Simulation summary

- clean Cu(100), ordered monolayer of the phosphonic acid C18H39O3P (R-PO(OH)2 → RPO3* + H2, R = octadecyl), 5.26 molecules per nm², 2 per cell: rev-vdW-DF2 (remark: this kind of calculation missed its lab check) film thickness from the topmost atom of the uncoated substrate to the topmost atom of the monolayer, ignoring hydrogen 22.7 Å
- pristine (0001) face of the α polymorph of Al2O3, ordered monolayer of the carboxylic acid C5H10O2 (R-COOH → RCOO* + H*, R = butyl, H* on a surface anion), 5.11 molecules per nm², 1 per cell: rev-vdW-DF2 (remark: this kind of calculation missed its lab check) film thickness from the topmost atom of the uncoated substrate to the topmost atom of the monolayer, ignoring hydrogen 7.4 Å